Calculated properties

crystal & system & functional & r(H–F) for the bond being formed [Å] & Mayer's bond order for the nascent hydrogen-fluorine bond \\
\hline
the transition state of the gas-phase protolysis MoOF4 + (CH3)3CNH2 → MoO((CH3)3CNH)F3 + HF & singlet path & ωB97X-D3(BJ) & 1.06 & 0.66 \\